{"formula": "4H-SiC", "case": "Fe_Si center, 4H polytype, charge -1, spin 5/2, on the hexagonal site of Si, about C3v symmetry, nucleus: C with 3 Si at 1.84 to 1.85 Å and 1 Fe at 2.01 Å, 2.01 Å from the atom with the most spin", "xc": "DFT-HSE06", "principal ¹³C hyperfine value (smallest in size) [MHz]": 1.79, "principal ¹³C hyperfine value (middle in size) [MHz]": 1.79, "principal ¹³C hyperfine value (largest in size) [MHz]": 9.20, "core-polarization part of the isotropic ¹³C hyperfine coupling [MHz]": -2.24}